slab of Si(110) whose top-layer atoms are each capped with one H, etch step (*Si)(*SiH)SiCl2 + HCl(g) → (*Si)SiCl3 + *SiH2 (HCl breaking the Si-Si chain bond; once the site has reacted with 1 HCl), cell area 1.25 nm² by HSE06-D3(BJ)//r²SCAN+rVV10 with a ωB97M-V cluster correction (remark: r2SCAN+rVV10 missed its lab check on barriers) -> forward barrier from the adsorbed state 1.88 eV, barrier height relative to the separated reactants 1.69 eV, reverse activation energy 1.28 eV
hydrogenated amorphous silicon carbonitride (SiCN:H) with 39% H (modelled as Si36N22C28H54), reaction Si-H + H2O → Si-OH + H2 of one molecule with one Si-H bond, at one 1.49 Å bond picked for a low transition state, with the attacked Si bonded to 1 H, 2 N and 1 C, and the leaving H to 1 Si, with the molecule beside it, before it reacts by r²SCAN+rVV10 (remark: the glass is a bond-switching model) -> partial charge of the attacked silicon from Bader analysis 2.89 e, partial charge (Bader) on the leaving H -0.68 e, Bader charge on the O atom of the molecule -1.23 e, partial charge (Bader) on the transferred H 0.61 e
Ru(C<sub>3</sub>H<sub>2</sub>O<sub>4</sub>)(H<sub>2</sub>O)<sub>4</sub>⁺ (aq), octahedral, doublet, ligand bound by 2 carboxyl O; ligand, in any protonation state: malonate by ωB97M-V/SMD//B3LYP-D4 with no outer waters -> highest occupied molecular orbital (HOMO) energy -9.666 eV, ε<sub>LUMO</sub> (orbital may be diffuse) -1.227 eV, Gibbs energy of solvation in a continuum solvent -530.4 kJ mol⁻¹, electric dipole moment with respect to the center of mass 25.05 D
otherwise H-covered 4H-SiC(000-1), reaction SiHCl(g) → SiHCl* (addition to dangling bonds; the Si atom bridges the two sites) at two neighbouring top atoms (bare C and bare C), 0.98 nm² cell by ωB97M-V//r²SCAN+rVV10 (remark: r2SCAN+rVV10 missed its lab check on barriers; a spin crossing wasn't calculated; the saddle may be that of another motion) -> E<sub>a</sub> (relative to the adsorbed state) 0.04 eV, transition state energy with respect to the isolated reactants -3.00 eV, reverse activation energy 2.05 eV
sinoite (N<sub>2</sub>OSi<sub>2</sub>), N-vacancy pair (NO–VO), charge 0, spin 1/2, about Cs symmetry, nucleus: Si with 1 O at 1.63 Å and 3 N at 1.72 Å, 4.16 Å from the atom with the most spin, mean of 2 alike by r²SCAN on HSE06 geometries (remark: the isotropic part lacks core polarization) -> isotropic part of the ²⁹Si hyperfine tensor -6.56 MHz, silicon-29 dipolar hyperfine coupling constant (A∥ − A<sub>iso</sub>)/2 -0.87 MHz
clean Si0.75Ge0.25(001)-2×1, strained to the lattice of Si (−1.0%), reaction Ge (adatom) + Si (top layer) → Ge (top layer) + Si (adatom) (an adatom's exchange into the top layer), 2.36 nm² cell by transition-state theory on RPBE//r²SCAN+rVV10 (remark: not checked against measurements; a spin crossing wasn't calculated; one random arrangement of the alloy) -> log10(k/s⁻¹) at 400 °C 3.9, log10(k/s⁻¹) at 600 °C 6.0, log10(k/s⁻¹) at 800 °C 7.3, log10(k/s⁻¹) at 1000 °C 8.2
amorphous phase of In-Ga-Zn-O with 4:1:1 cation stoichiometry, In atom (bonded to 5 O; 3.74 Å from the defect) at an O vacancy (charge 0; the missing O was bonded to 3 In; nearest metals In at 1.5 Å, In at 1.9 Å, In at 2.9 Å, In at 3.5 Å and In at 3.7 Å) by DFT (r2SCAN) (remark: not checked against measurements; a learned potential made the glass; the structure isn't a minimum in HSE06; with the core hole its sign may differ) -> initial-state chemical shift of the In 1s binding energy from its mean in the defect-free film -0.41 eV, initial-state In 1s core-level shift (CLS) from the same atom's binding energy in the pristine structure -0.04 eV
(101)-oriented alpha-cristobalite SiO<sub>2</sub> with 4.9 Q3 Si-OH surface sites per nm², band of the bend of CH bonded to two C and Hf (mixed with the Si-O stretch of OH bonded to Si; the 5th highest in wavenumber of 6 such; 2 modes per cell) at the reacting site after the step O-H* + HfCp(NMe2)3 → O-Hf(C5H5)(NMe2)2* + HNMe2, 1.6 nm² surface cell by DFT-PBEsol (remark: such values missed their lab check in r2SCAN+rVV10; the product may have lower forms) -> intensity-weighted centroid of the harmonic frequencies 882 cm-1
β-Ga<sub>2</sub>O<sub>3</sub> [#12], F incorporated on the O sublattice (FO), 3-fold O site (2 Ga_oct neighbors), q = +1, no phonon-carrier scattering, n<sub>def</sub> = 1e20 cm⁻³, T = 300 K, BTE-RTA by PBEsol (partly with r²SCAN force constants) + T-matrix and Boltzmann transport (remark: the same calculation in r2SCAN missed its lab check on dopants that give free carriers; the defect's scattering is probably a little low) -> phonon frequency at 50% cumulative lattice thermal conductivity 2.1 THz, MFP below which phonons contribute 50% of the lattice thermal conductivity 78 nm
a 5-atom Ag cluster on Mo(110), lowest form found, unreacted with the surface by DFT-PBEsol (remark: the same calculation in r2SCAN+rVV10 missed its lab check) -> −E<sub>form</sub> per atom of the adsorbed cluster, relative to isolated adatoms (positive = stable) 0.19 eV, reaction energy for cluster(N) → cluster(N−1) + isolated adatom, all adsorbed 0.29 eV, per-atom energy with the bulk metal as zero -0.14 eV, binding energy per atom relative to free atoms (positive = bound) 3.23 eV, dissociation energy into adsorbed 3-atom and 2-atom clusters 0.43 eV
thermal ALD of Al3Sc on Al/Sc-terminated Al3Sc(111) from Sc(Me-amd)Cp2, then AlH(CH3)2, doses: 10 Pa for 2 s then 100 Pa for 10 s, with 5 s purges, Me-amd: N,N'-dimethylacetamidinate by a mean-field microkinetic model on r²SCAN+rVV10//rev-vdW-DF2 (worse than guessing on published processes) (remark: this model missed its lab check; the model has no sink for the precursor's carbon, so any that stays limits growth; no growth of Al3Sc, with solid ScN favoured; that may be false, as this functional puts deposition too far uphill) -> net Al GPC at 100 °C 0.00 atoms/nm², net Sc GPC at 100 °C 0.00 atoms/nm²
fluorine at the Σ5 [001](210) symmetrical tilt grain boundary in fcc iridium, occupying Ir lattice sites, 1.21 solutes per nm² by LAK + Landauer transport (remark: the same calculation in r2SCAN missed its lab check on pure metals' clean boundaries; may not be converged) -> excess specific resistance relative to the clean boundary 0.159 fΩ m², resistance–area product (RA) 0.647 fΩ m², average reflection probability R 56.6 %, specific Landauer conductance (per unit area) 0.8758 ×10¹⁵ S/m²
InGaZnO4 [P2/m], vacancy of In next to a vacancy of O, with its cations ordered, on the In site with 6 O neighbours at a mean 2.19 Å and the O site with 3 In + 1 Zn neighbours at a mean 2.12 Å, net spin 1 μB at charge 0 and 0 μB at charge -1 by DD-r²SCAN + one-dimensional multiphonon theory with HSE06 coupling (remark: such values missed their lab check badly, and real capture can be far faster) -> direct multiphonon-emission cross section for conduction-band electron capture at room temperature, q = 0 4.2e-18 cm²
Si<sub>2</sub>Ti [#63], V_Ti–O complex by PBEsol on rescaled r²SCAN geometries (remark: not checked against measurements) -> base-10 logarithm of the number of vacancies per host atom needed to bind half of the oxygen atoms at 100 °C -15.0, base-10 logarithm of the number of vacancies per host atom needed to bind half of the oxygen atoms at 400 °C -8.7, base-10 logarithm of the number of vacancies per host atom needed to bind half of the oxygen atoms at 800 °C -5.8
Al/V co-doped tetragonal HfO<sub>2</sub> (P42/nmc) with 3.12% Al and 3.12% V on the cation sites, fully relaxed, single Hf<sub>30</sub>AlVO<sub>64</sub> SQS by DFT (r2SCAN) (remark: not checked against measurements; the tetragonal cell is distorted, and is tetragonal only on average) -> min(a<sub>pc</sub>, b<sub>pc</sub>, c<sub>pc</sub>) 5.053 Å, intermediate edge length of the pseudocubic cell 5.054 Å, maximum pseudocubic lattice parameter 5.204 Å
a parallel bilayer of ZrS2 on H-MoTe2 in AbA BcA stacking, sites lettered from the bottom, anions in capitals, strained to a common lattice by rev-vdW-DF2 (remark: not checked against measurements; rough, as the gap is nearly or fully closed) -> absolute VBM position (referenced to the vacuum above) -5.609 eV, conduction band edge with respect to the vacuum level above the slab -5.614 eV
the gas-phase dissociative ionization e⁻ + AlH3(PH3) → AlH3 + PH3⁺ + 2 e⁻ by PBE0-D3(BJ)//ωB97X-D3(BJ) (remark: not checked against measurements) -> thermodynamic threshold (T = 0 K) 10.38 eV
the aqueous cleavage of the Si-N bond of Si(OH)3-N(SiH3)2 (a cluster model of silicon nitride) by F⁻, 3 further explicit waters, etchant at 1 mol/L, an alternative to the lowest path found, associative path by DLPNO-CCSD(T)/CBS//B3LYP-D4 plus ωB97M-V/SMD solvation (remark: this method missed its lab check; ωB97M-V's Si-N barriers are far below those from measured etch rates) -> Gibbs free energy barrier at 25 °C (largest rise from the reactants or any preceding minimum) 93.4 kJ mol⁻¹
amorphous Al<sub>2</sub>O<sub>3</sub> with 7.2 OH/nm², band of the bend of OH bonded to two Al (the highest in wavenumber of 6 such; one mode per cell), 1.1 nm² surface cell by r²SCAN+rVV10 (remark: not checked against measurements; one small patch, and a learned potential made the glass) -> absolute IR intensity A per cell (E-field perpendicular to the surface) 24 km/mol
the (11-22)[1-100] symmetric tilt grain boundary in hcp Hf by LAK + Landauer transport (remark: the same calculation in r2SCAN missed its lab check) -> resistance–area product (RA) 3.66 fΩ m², average reflection probability R 65.4 %, specific Landauer conductance (per unit area) 0.1787 ×10¹⁵ S/m²
gaseous nOctSH⁻, doublet, in loosely held pieces, anion of: 1-octanethiol by ωB97X-D3(BJ) (remark: the ion is at best metastable) -> shortest C–H interatomic distance 1.096 Å, shortest C-C distance 1.491 Å, shortest S–H interatomic distance 1.345 Å
the gas-phase dissociation HfOCl2 → HfOCl + Cl by PBE0-D3(BJ)//ωB97X-D3(BJ) (remark: not checked against measurements) -> BDE(0 K) 4.88 eV
3R-MoS2 [R3m], interstitial P, in the growth that favours it most, with chemical potentials relative to the elements of 0 eV for P by r²SCAN+rVV10 with HSE06 band edges (remark: a lower state may be missing; not checked against measurements) -> ΔE<sub>f</sub>(q = +2) with the Fermi energy at the VBM 3.35 eV, ΔE<sub>f</sub>(q = 0) with the Fermi energy at the VBM 3.27 eV, ΔE<sub>f</sub>(q = -1) with the Fermi energy at the VBM 3.49 eV, formation energy with the Fermi level at midgap 2.78 eV
SiO<sub>2</sub> on strained Si<sub>0.75</sub>Ge<sub>0.25</sub>(110) lattice-matched in plane to Si, Si atom (bonded to 4 Si at 2.35 Å; 8.5 Å into the Si0.75Ge0.25 from the interface) in a stack by HSE06 ΔSCF (remark: atoms' shifts narrowly missed their lab check; one small model of the interface; the frozen core made Si's shifts 12% too large in test molecules) -> Si 2p binding energy shift relative to the average inside the Si<sub>0.75</sub>Ge<sub>0.25</sub> layer -0.02 eV
the reaction RhCp(CO)* → Rh(CO)* + (Cp)* on Al/Rh-terminated RhAl(110) by optB88-vdW//rev-vdW-DF2 (remark: the same calculation in rev-vdW-DF2 missed its lab check) -> barrier height from the adsorbed reactant to the transition state 0.82 eV
LaAlO<sub>3</sub> (perovskite), stress-free, space group Imma, pseudocubic axes a ≤ b ≤ c by DFT (LDA) (remark: the same calculation in PBEsol on the r2SCAN+rVV10 structure missed its lab check) -> optical dielectric constant along the a axis 4.72, bb component of the electronic dielectric tensor 4.77, ε^∞_cc 4.78
P–Cl pair (neutral atoms, isolated), lowest potential curve found, separated-atom asymptote set to zero by scalar-relativistic Hartree-Fock (remark: not checked against measurements) -> E<sub>int</sub> at R = 1.6 Å 1.653 eV, E<sub>int</sub> at R = 1.8 Å -1.209 eV
TiN(111), with a full layer of O in the places of the next N, and H on one O in three versus amorphous SiO2 with 4.1 OH per nm², initial uptake of HfCl4 after the inhibitor trimethoxy(propyl)silane (100 Pa; a layer with a one-molecule gap in each cell wherever it stays), precursor at 10 Pa by transition-state theory on r²SCAN+rVV10 (no better than guessing on published processes) (remark: this method missed its lab check on sticking probabilities; first steps on ideal surfaces, not a film's selectivity; one patch of a glass that a learned potential made; the slab has a lower form; this approach missed its lab check on selectivity) -> log₁₀ of the uptake selectivity ratio, oxidized TiN over SiO<sub>2</sub>, at 150 °C 0.0, log₁₀ of the uptake selectivity ratio, oxidized TiN over SiO<sub>2</sub>, at 250 °C 0.0, log₁₀ of the uptake selectivity ratio, oxidized TiN over SiO<sub>2</sub>, at 350 °C 0.0
aqueous complex formation ([Zn(H<sub>2</sub>O)<sub>6</sub>]^2+ + C<sub>3</sub>H<sub>5</sub>NO<sub>2</sub>S^2- = [Zn(C<sub>3</sub>H<sub>5</sub>NO<sub>2</sub>S)(H<sub>2</sub>O)<sub>2</sub>] + 4 H<sub>2</sub>O), ligand, in any protonation state: L-cysteinate by ωB97M-V/SMD//B3LYP-D4 with 12 explicit outer waters plus a DLPNO-CCSD(T) correction found without them (remark: the same calculation in ωB97M-V/SMD missed its lab check; the method's mean absolute error on like measurements is 2.3 log units) -> log K for binding at 25 °C 15.8
cleavage of hydrogen from surface-bound SiH<sub>3</sub>CH<sub>3</sub>, with SiH<sub>2</sub>CH<sub>3</sub> and H both staying adsorbed, on NiSi<sub>2</sub>(111) terminated by silicon by rev-vdW-DF2 (remark: not checked against measurements) -> reaction energy relative to isolated adsorbed species, without coadsorbate interactions -0.75 eV
MgO:Be (rock salt, 3 Be_Mg in 16 f.u.), stress-free monoclinic Cm phase, most stable ordering found, pseudocubic frame with a ≤ b ≤ c by r²SCAN+rVV10 (remark: not checked against measurements) -> length of lattice vector a 4.167 Å, b-axis lattice constant 4.171 Å, lattice constant c 4.171 Å, cell volume divided by the number of formula units 18.12 Å3, maximum lattice angle deviation from 90° 0.6 °
clean W(110), reaction HfCl4 → HfCl3* + Cl* at a full inhibitor layer of diethyl disulfide (bound by Et2S2 → 2 C2H5S*; 2.7 per nm²), surface cell area 1.48 nm² by optB88-vdW//r²SCAN+rVV10 (remark: not checked against measurements; from a constrained structure, not a true saddle; the inhibitors move aside, over an unknown barrier; the top may be a constrained point on the way into the layer) -> TS energy relative to separated reactants -0.22 eV, change in transition-state energy on inhibition, inhibited minus uninhibited, most favourable site on each surface 2.23 eV